First-principles data

CaZnNH (space group P3m1) was studied in DFT-r2SCAN, where its enthalpy of formation equals -0.6 eV per atom.
ScCr2B4 (space group Immm) was studied in DFT-r2SCAN, where its average volume per atom equals 9 Å^3/atom.
Within r2SCAN+rVV10, Sr2SnCl6 (space group Immm, No. 71) is found to have a net magnetization of 0.0 μB per atom.
Within AFQMC on cohesion (with the RPA's size correction), SrAlGeH (space group P3m1) is found to have an AFQMC cohesive energy of 3.48 eV per atom and a fraction of the cohesive energy due to electron correlation of 37 %.
Within r2SCAN+U, BiNiO(BO3) (space group Pnma, No. 62) (remark: the magnetic order is undecided) is found to have a net magnetization of 0.0 μB per atom.
KY2InS4 (space group C2/m, No. 12) was studied in HSEsol, where its average volume per atom equals 25 Å^3/atom.
ZrSiTe (space group P4/nmm, No. 129) was studied in DFT-r2SCAN, where its net magnetization equals 0.0 μB per atom.
Within DFT-r2SCAN, Zr3Mn2 (space group I4/mmm, No. 139) is found to have a net magnetization of 0.0 μB per atom.
CrMnPt2 (space group I4/mmm, No. 139) was studied in DFT-PBE, where its enthalpy of formation equals -0.4 eV per atom.
Li3PtH6 (space group R-3c, No. 167) was studied in DFT-r2SCAN, where its enthalpy of formation equals -0.4 eV per atom.
Within DFT-HSE06, Th(SO4)(SeO4) (space group I-4m2, No. 119) is found to have a calculated bandgap of 6.3 eV.
Within DFT-PBE, MoSi2-type U2Mo is found to have a net magnetization of 0.0 μB per atom.
Within r2SCAN+rVV10, CsUSe3 (space group Pm-3m, No. 221) is found to have a net magnetization of 0.0 μB per atom.
Within DFT-r2SCAN, Rb2SnTeO6 (space group P-31c, No. 163) is found to have a calculated minimum direct band gap of 3.22 eV.
Within diffusion Monte Carlo on cohesion (with LDA's fixed nodes, against r2SCAN), SrCaSi (space group Pnma, No. 62) is found to have a diffusion Monte Carlo correction to the cohesive energy of -0.17 eV per atom.
Mn6CoGe6 (space group P6/mmm, No. 191) was studied in DFT-r2SCAN, where its average volume per atom equals 14 Å^3/atom.